tetragonal MgLaRu2Ge2 (space group P4mm), Ni dopant on a Ru site, 1 in 8 by PET-OMat-S (machine-learned potential) => substitution energy 0.22 eV
triclinic Ag2TeS (space group P1), Pt dopant on an Ag site (site 3 of 4), 1 in 16 by AM05 (remark: doubtful: it includes the strain energy of another functional's geometry) => substitution energy -0.01 eV
BaSrAgSb (space group F-43m), Ge substituting for Sb, 1 in 8 by AM05 (remark: doubtful: it includes the strain energy of another functional's geometry) => substitution energy 1.16 eV
auricupride (AuCu3), Pt dopant on a Cu site, 1 in 24 by MACE-MPA-0 (machine-learned potential) => substitution energy -0.24 eV
Föppl-structure LiO, Na dopant on a Li site (site 1 of 2), 1 in 36 by hybrid DFT (HSE06) => substitution energy 0.93 eV
trigonal Ga6P5As (space group P31m), Ge dopant on a P site (site 1 of 2), 1 in 15 by mBEEF (remark: doubtful: it includes the strain energy of another functional's geometry) => substitution energy 1.88 eV
D019 Ti3In (space group P6_3/mmc), vanadium dopant on a Ti site, 1 in 18 by DFT (r2SCAN) => substitution energy 0.47 eV
anti-CdI2-type Ta2C, Zn dopant on a Ta site, 1 in 18 by OFR2 (remark: doubtful: it includes the strain energy of another functional's geometry) => substitution energy 2.97 eV